DFT results

| compound | space group | system | method | result |
|---|---|---|---|---|
| MoWS6 | C2/m | - | PET-MAD-S 1.6 (machine-learned potential) | shear modulus (Hill average) 56.65 GPa; Young's modulus (Hill average) 140.6 GPa; highest zone-centre vibration of the computed cell 477.8 cm⁻¹; Poisson's ratio (Hill average) 0.241; longitudinal speed of sound in a polycrystal 5.675 km/s; transverse speed of sound in a polycrystal 3.314 km/s |
| Pt2GeSi | Fm-3m, cubic | on the lattice of Ru2GeSi | SCAN+rVV10 | density of states within about 0.2 eV of the Fermi level 0.267 states/eV per atom; mean Fermi velocity 11.06 10⁵ m/s |
| Be2PN3 | Cmc21, orthorhombic | - | GGA-PBEsol | calculated band gap 4.7 eV |
| ZrPt2S5Se | P3m1 | - | rVV10 | bulk modulus 48 GPa |
| Zr2CO | R3m, rhombohedral | on the lattice of Ti2CO | r²SCAN | resistivity times mean free path, ρλ (along c) 33.63 10⁻¹⁶ Ω m² |
| ZnAl2SeTe3 | P1 | - | vdW-DF-C09 | mean electron mass 0.21 electron masses |
| Ge3Si | P3m1, trigonal | -1% biaxial strain in the (0001) plane | AM05 | volume 22 Å³ per atom |
| HfNF | R-3m, rhombohedral | - | GGA-PBEsol | hole mass (harmonic mean over directions) 1.352 m_e; shear modulus (Hill average) 66.44 GPa; Young's modulus (Hill average) 178.6 GPa; elastic constant C11 326.2 GPa; elastic constant C12 165.7 GPa |